Simulation summary

According to DFT (PBEsol), a neutral Pd-on-Ag antisite in Pd3AgCu2 in P-3m1 (54-atom cell, from the pure elements) has a defect formation enthalpy ΔHf of -0.06 eV.

At the rev-vdW-DF2 level, a neutral La vacancy in La₂Ni₃IrSn₄ in P-4m2 (30-atom cell, chemical potentials of the pure elements) (remark: doubtful: it includes the strain energy of another functional's geometry) shows a defect formation enthalpy ΔHf of 3.85 eV.

According to DFT (PBEsol), a neutral Al vacancy in CuAlF6 in R-3 (32-atom cell, from the pure elements) has a defect formation enthalpy ΔHf of 15.82 eV.

According to MACE-MPA-0 (machine-learned potential), a neutral Ti vacancy (site 1 of 4) in Ti4Pt4Ge3Si in Cm (36-atom cell, from the pure elements) has a defect formation enthalpy ΔHf of 2.75 eV.

At the DFT-LDA level, a neutral Ga vacancy (12-fold site) in AgGa6 in P4/mmm (28-atom cell, Ga-rich) (remark: doubtful: it includes the strain energy of another functional's geometry) shows a defect formation enthalpy ΔHf of 0.40 eV.

At the AM05 level, neutral antisite Al on the Rh sublattice (site 4 of 5) in Rh₁₄CuAl in P4/mmm (32-atom cell, chemical potentials of the pure elements) (remark: doubtful: it includes the strain energy of another functional's geometry) shows a defect formation enthalpy ΔHf of -2.03 eV.

According to r2SCAN+D3(BJ), neutral antisite Zn on the Cd sublattice (site 1 of 2) in MgCd₂Zn₃O₆ in Pm (24-atom cell, chemical potentials of the pure elements) has a defect formation enthalpy ΔHf of -1.03 eV.

According to DFT (PBEsol), a neutral O vacancy in KAgO₂ in Pmmm (32-atom cell, chemical potentials of the pure elements) has a defect formation enthalpy ΔHf of 1.56 eV.

At the WC level, a neutral H interstitial in GaAlBi2 in R3m (28-atom cell, from the pure elements) (remark: doubtful: it includes the strain energy of another functional's geometry) shows a defect formation enthalpy ΔHf of 0.99 eV.

At the SG4 level, a neutral N interstitial defect in TaNb₆MoC₄ in P3m1 (48-atom cell, chemical potentials of the pure elements) (remark: doubtful: it includes the strain energy of another functional's geometry) shows a defect formation enthalpy ΔHf of -2.63 eV.

At the mBEEF level, a neutral K vacancy (13-fold site) in K₅AgO₂Cl₂ in Cmmm (30-atom cell, chemical potentials of the pure elements) (remark: doubtful: it includes the strain energy of another functional's geometry) shows a defect formation enthalpy ΔHf of 2.42 eV.

At the HSE06 hybrid DFT level, a neutral Al-on-Nb antisite in Nb2NiAl3 in P63/mmc (36-atom cell, from the pure elements) (remark: doubtful: it includes the strain energy of another functional's geometry) shows a defect formation enthalpy ΔHf of 1.56 eV.

According to DFT (PBEsol), a neutral S vacancy in Pb₄SSe₃ in P2₁/m (32-atom cell, chemical potentials of the pure elements) has a defect formation enthalpy ΔHf of 2.16 eV.

At the MACE-MPA-0 (machine-learned potential) level, a neutral Sr vacancy in Sr₂Au₃Ga₆ in P31m (33-atom cell, chemical potentials of the pure elements) shows a defect formation enthalpy ΔHf of 2.81 eV.

At the PET-OMAD-S (machine-learned potential) level, a neutral B interstitial defect in Ta₄Nb₂C₃ in P3m1 (36-atom cell, chemical potentials of the pure elements) shows a defect formation enthalpy ΔHf of -0.45 eV.

According to DFT-LDA, a neutral Te vacancy in RbAg₃Te₂ in P-3m1 (36-atom cell, chemical potentials of the pure elements) (remark: doubtful: it includes the strain energy of another functional's geometry) has a defect formation enthalpy ΔHf of 2.18 eV.

At the r2SCAN meta-GGA level, a neutral C vacancy (site 1 of 2) in Ti5C3P2 in R-3m (40-atom cell, from the pure elements) shows a defect formation enthalpy ΔHf of 2.55 eV.

According to DFT (PBEsol), a neutral Ti vacancy (site 1 of 2) in Ti₃ZnO in Cmcm (30-atom cell, chemical potentials of the pure elements) has a defect formation enthalpy ΔHf of 2.44 eV.

At the r2SCAN meta-GGA level, neutral antisite Mo on the Ta sublattice in Ta₂NbMo₃ in P4/mmm (24-atom cell, chemical potentials of the pure elements) shows a defect formation enthalpy ΔHf of 0.20 eV.

According to DFT (PBEsol), neutral antisite Si on the Ge sublattice (site 2 of 2) in Sn₂GeSi₅ in P3m1 (64-atom cell, chemical potentials of the pure elements) has a defect formation enthalpy ΔHf of 0.04 eV.

At the PET-OMat-S (machine-learned potential) level, a neutral Ti vacancy in Zr₃Ti₃Ge₂Si in P31m (27-atom cell, chemical potentials of the pure elements) shows a defect formation enthalpy ΔHf of 2.63 eV.

At the DFT (PBEsol) level, a neutral Br vacancy (site 4 of 6) in CsLi₂YBr₆ in P1 (30-atom cell, chemical potentials of the pure elements) shows a defect formation enthalpy ΔHf of 4.10 eV.

At the MACE-MPA-0 (machine-learned potential) level, neutral interstitial W in WMo₂VSe₈ in Pmm2 (24-atom cell, chemical potentials of the pure elements) (remark: doubtful: it includes the strain energy of another functional's geometry) shows a defect formation enthalpy ΔHf of 4.04 eV.

According to r2SCAN meta-GGA, a neutral Mn vacancy in Mg2MnNi3 in P63/mmc (36-atom cell, from the pure elements) has a defect formation enthalpy ΔHf of 1.92 eV.

According to PET-OMat-S (machine-learned potential), a neutral La vacancy (next to 8 Cu and 4 Ge) in La₂Cu₃Ge in Fmmm (36-atom cell, chemical potentials of the pure elements) has a defect formation enthalpy ΔHf of 3.30 eV.

At the DFT (PBEsol) level, a neutral Ni vacancy in Ca₃Ni₄Sn₄ in I-43m (33-atom cell, chemical potentials of the pure elements) shows a defect formation enthalpy ΔHf of 0.88 eV.

At the PET-OMAD-S (machine-learned potential) level, a neutral Zr vacancy in HfZrCu₂Sn₄ in P4mm (32-atom cell, chemical potentials of the pure elements) shows a defect formation enthalpy ΔHf of 2.44 eV.

According to HSE06 hybrid DFT, a neutral Pt vacancy (site 1 of 5) in MgHfPt₁₄ in P4/mmm (32-atom cell, chemical potentials of the pure elements) (remark: doubtful: it includes the strain energy of another functional's geometry) has a defect formation enthalpy ΔHf of 1.05 eV.

At the DFT (PBEsol) level, a neutral Ca vacancy (next to 6 Ge) in CaInGe in P6₃/mmc (36-atom cell, chemical potentials of the pure elements) shows a defect formation enthalpy ΔHf of 2.54 eV.

According to PET-OMat-S (machine-learned potential), a neutral In-on-Ni antisite (site 1 of 2) in Ni6InSn in P-6m2 (24-atom cell, from the pure elements) has a defect formation enthalpy ΔHf of 0.89 eV.

According to r2SCAN+rVV10, a neutral Te vacancy (next to 2 Mo and 1 W) in WMo₃Se₆Te₂ in Pm (24-atom cell, chemical potentials of the pure elements) has a defect formation enthalpy ΔHf of 2.44 eV.

According to vdW-DF2, a neutral Mo vacancy in MoCr₂ in Fd-3m (Mo-rich environment, 24 atoms per supercell) (remark: doubtful: it includes the strain energy of another functional's geometry) has a defect formation enthalpy ΔHf of 2.09 eV.